formula; symmetry; case; theory; remark; ΔE_sub [eV]
4H-NbSe2; P-6m2; Cl substituting for Se (site 1 of 4), 1 in 24; rev-vdW-DF2; -; -0.96
ε-InSe; -; Al incorporated on the In sublattice (site 2 of 2), 1/16 substitution; PET-OMat-S+D3(BJ) (machine-learned potential); -; -0.31
zircon-type ScVO4; I41/amd; S substituting for O, 1 in 24; LDA; doubtful: it includes the strain energy of another functional's geometry; 4.36
C; P6/mmm; substitutional N, 1/36 substitution; LDA; doubtful: it includes the strain energy of another functional's geometry; 0.26
La₃Sb; Pm3̄m; Ga incorporated on the Sb sublattice, 1/8 substitution; HSE06; -; 1.74
TiAl3-type TaPd₃; -; Sn incorporated on the Pd sublattice (site 2 of 2), 1/27 substitution; LDA; doubtful: it includes the strain energy of another functional's geometry; 1.29
NaAg₂AlF₆; R3̄; Sr incorporated on the Na sublattice, 1/4 substitution; r2SCAN; -; -1.43
HgGa4Sb4Se; R3m; Ge substituting for Ga (site 4 of 4), 1 in 16; optPBE-vdW; doubtful: it includes the strain energy of another functional's geometry; 0.77
hexagonal InGaO3; P63/mmc; Fe substituting for Ga, 1 in 6; r2SCAN; doubtful: two programs disagree under PBEsol; 1.24
Sn₂InSbSe₅; P2₁; Bi incorporated on the Sn sublattice (2-fold site), 1/8 substitution; r2SCAN; doubtful: it includes the strain energy of another functional's geometry; 0.64
scheelite-type SrMoO₄; -; Re incorporated on the Sr sublattice, 1/4 substitution; PBEsol; -; 8.98
ScIn₂AlN₄; Amm2; Hf incorporated on the Sc sublattice, 1/4 substitution; vdW-DF3-opt1; doubtful: it includes the strain energy of another functional's geometry; 0.45
alpha-NbPd₃; -; Ru incorporated on the Pd sublattice (site 2 of 2), 1/27 substitution; r2SCAN+rVV10; -; 0.71
CaPd₄Sn₂; I4/mcm; Cu incorporated on the Pd sublattice, 1/16 substitution; r2SCAN+D3(BJ)-ATM; doubtful: it includes the strain energy of another functional's geometry; 0.73
Pb₂OClI; C2/m; N incorporated on the O sublattice, 1/6 substitution; PBEsol; -; 4.61
Ti₄TaRu; C2/m; Zr incorporated on the Ti sublattice (next to 1 Ru), 1/24 substitution; r2SCAN+D3(BJ)+SOC; doubtful: it includes the strain energy of another functional's geometry; 0.52
Y₆ZnTe₃S₂; C2/m; P incorporated on the S sublattice, 1/6 substitution; LDA; doubtful: it includes the strain energy of another functional's geometry; 0.92
Pb₄SnS₅; C2/m; P incorporated on the S sublattice (next to 5 Pb and 1 Sn), 1/15 substitution; HSE06; doubtful; 1.70
MgScSe2; R3m; Cl substituting for Se (site 1 of 2), 1 in 14; BEEF-vdW; doubtful: it includes the strain energy of another functional's geometry; 0.37
Hf₄SnSe₈Te₂; P3m1; As incorporated on the Te sublattice (site 1 of 2), 1/6 substitution; r2SCAN; doubtful: it includes the strain energy of another functional's geometry; 1.07
ZrI2; -; Br substituting for I (site 1 of 2) in a sheet, 1 in 24; SevenNet-0 (machine-learned potential); -; -0.45
MgIn8; I4/mmm; Zn substituting for Mg, 1 in 4; PBEsol; -; 0.60
Y2RuNiGa4; Amm2; Ta substituting for Y (next to 10 Ga and 3 Ni), 1 in 8; BEEF-vdW; doubtful: it includes the strain energy of another functional's geometry; 1.87
Hf₂FeIr; Fm3̄m; Ti incorporated on the Hf sublattice, 1/16 substitution; PET-OMat-S (machine-learned potential); -; 0.20